α-cristobalite SiO2(101) surface with 4.9 single silanol groups per nm², band of the Si-O stretch of O bonded to Ru and Si (mixed with the bend of OH bonded to Ru and Si; one mode per cell) at the reacting site after the step O-Ru(EtCp)* + N2H4 → O-Ru(NHNH2)* + EtCpH (earlier: Ru(EtCp)(dmpd) binds at O-H and loses dmpd as Hdmpd; dmpd = 2,4-dimethylpentadienyl), 1.6 nm² cell; DFT-PBEsol (remark: the product may have lower forms); mean internuclear distance r of the bonds taking part in the stretch: 1.600 angstrom
octafluorocyclobutane adsorbed on Ge(100)-(2×1), with one H on each dimer atom, coverage 0.78 per nm², intact; rev-vdW-DF2//r²SCAN+rVV10 (remark: not checked against measurements); adsorption energy (negative if bound): -0.23 eV
diamond cubic silicon (Fd-3m, #227), Te_Si–V_Si center, charge 0, spin 1, about C3v symmetry; PBEsol on HSE06 geometries (remark: such values missed their lab check; the ground state is unsure; not corrected for spin contamination); spin-spin dipolar zero-field splitting parameter D: 527 MHz; magnitude of the spin-spin contribution to the fine-structure parameter E: 0.00 MHz
monoclinic hafnium dioxide, In_Hf–H_i center, net spin 1 μB at charge -1 and 0 μB at charge -2, in a metastable form at charge -1; HISS (remark: one charge is never the lowest (negative U); the pair isn't bound at some charges); total mass-weighted distortion ΔQ (-1/-2): 3.71 amu^½ Å; ΔR_max between charge states -1 and -2: 0.57 angstrom
tantalum hemicarbide (P-3m1, #164), Cl trapped at a vacancy of C, Cl next to 6 Ta, including the vacancy's formation, Cl taken from Cl2 gas, removed C referred to the pure element; PBEsol on rescaled r²SCAN geometries (remark: not checked against measurements); solution energy without ZPE correction: 3.88 eV; solution energy E_sol with r²SCAN ZPE: 3.93 eV
bare monoclinic ZrO2(001), ordered monolayer of the sulfonic acid C12H26O3S (R-SO3H → RSO3* + H*, R = dodecyl, H* on a surface anion); rev-vdW-DF2 (remark: this kind of calculation missed its lab check; at one density or more, includes a rearrangement of the surface); most favorable packing density by energy per molecule (2.48 or 3.73): 3.73 molecules/nm²
hydroxylated α-Al2O3(0001) surface with 15.3 bridging OH groups per nm², C atom (in C10H24N3W; bonded to 3 H and C; one of 6 alike) of the adsorbed product of the step O-H* + W(NtBu)2(NMe2)2 → O-W(NtBu)2(NMe2)* + HNMe2, coverage 0.73 per nm²; r²SCAN on r²SCAN+rVV10 geometries (remark: the product may have lower forms); initial-state Bader charge of C (no core hole): 0.03 e; Q_Bader of C (final state, incl. core-hole charge): -1.11 e; core-hole-induced increase in the adsorbate's Bader electron count (overestimates CT): 0.10; spread of initial-state C 1s binding-energy shifts over like sites (maximum minus minimum): 0.42 eV
gas-phase reaction [Al(SiH3)3]2 → 2 Al(SiH3)3; PBE0-D3(BJ) (remark: not checked against measurements); entropy of reaction at 298 K and 1 bar: 203 J/(mol K)
beta-gallia (C2/m, #12), point defect Re_Ga, on the Ga site with 6 O neighbours at a mean 2.00 Å, net spin 1 μB at charge +3 and 2 μB at charge +2; DD-r²SCAN (remark: the carrier changes its orbital on the way; such barriers missed their lab check, and real ones can be far lower); Marcus barrier for electron capture in charge state +3: 2.01 eV
non-crystalline In–Ga–Zn oxide with [In]:[Ga]:[Zn] = 1:3:6, H atom (neighbours Zn at 1.64 Å (which has 3 O), Zn at 1.70 Å (3 O); nearest O at 2.42 and 2.64 Å) at interstitial H (charge -1; as H on metal; nearest metals Zn at 1.6 Å, Zn at 1.7 Å, Zn at 2.9 Å, Zn at 3.1 Å and Zn at 3.2 Å); LAK on r²SCAN geometries (remark: such values missed their lab check, which had only other elements; a learned potential made the glass; usually not the lowest form at this charge; includes a lasting rearrangement of the glass; the sign means little, as η is near 1); quadrupolar coupling C_Q(²H): 0.047 MHz; EFG tensor asymmetry: 0.95
Al2Ti (Cmmm, #65), Cl at a vacancy of Ti near Ti on Al's site, replacing one 4j Al atom, with the a axis shorter than b; r²SCAN + defect scattering theory (remark: not checked against measurements); isotropic average of the dilute-limit defect resistivity per at.%: 90.0 μΩ cm per at.%; dρ_0,a/dc (c → 0): 59.0 μΩ cm per at.%; dρ_0,b/dc (c → 0): 85.2 μΩ cm per at.%; c-axis residual resistivity per atomic percent in the dilute limit: 126 μΩ cm per at.%
bond scission of adsorbed NH2NH that gives NHNH* and H* on iridium (100); r²SCAN+rVV10//rev-vdW-DF2 (remark: the same calculation in rev-vdW-DF2 missed its lab check); forward barrier E_a,fwd, referenced to the adsorbed reactant: 0.71 eV
InSb (F-43m) with C on 6.25% of the Sb sites (9.0×10²⁰ cm⁻³), periodic array of neutral dopants, at the undoped r2SCAN+rVV10 lattice, no spin-orbit coupling; LAK on r²SCAN geometries (remark: not checked against measurements); hole Fermi energy E_v − E_F of the undoped host at equal hole density in the rigid-band approximation: 0.305 eV; DOS(E_F) of the pristine host under equivalent rigid-band hole doping: 4.9e+21 per eV per cm³
Cl at the (11-23)[1-100] symmetric tilt grain boundary in hcp Ru, 1.21 solute atoms per nm²; DFT-PBEsol (remark: the same calculation in r2SCAN missed its lab check); segregation energy at the most stable site, relative to the most stable site in bulk Ru (negative = bound): -2.11 eV
wurtzite AlN (P63mc), P on Al's site, net spin 0 μB at charge +2 and 1 μB at charge +1; DFT-r2SCAN (remark: one charge is never the lowest (negative U); such barriers missed their lab check, and real ones can be far lower); classical thermal barrier for hole capture from the 1D configuration-coordinate model, starting charge state +1: 0.72 eV
4H-silicon carbide (P63mc, #186), Mg incorporated on the Si sublattice neighboring vanadium incorporated on the Si sublattice, in its lowest form at each charge; DD-r²SCAN (remark: not checked against measurements); defect relaxation volume in charge state -2 at E_F = E_VBM: 12.0 Å3; relaxation volume ΔV_rel of the -2 charge state, Fermi energy at the conduction band edge: 11.0 Å3; strain derivative of the defect formation energy, dE_f/dε, for biaxial tension in the (001) plane, q = -2, E_F at the VBM: -266 meV/%; lowest slope of formation energy vs. tensile strain among defect orientations, uniaxial stress along [100], charge -2, Fermi level at the valence band maximum: -126 meV/%; maximum strain derivative of the defect formation energy over orientations, uniaxial tension along [100], charge state -2, Fermi level at the VBM: -66 meV/%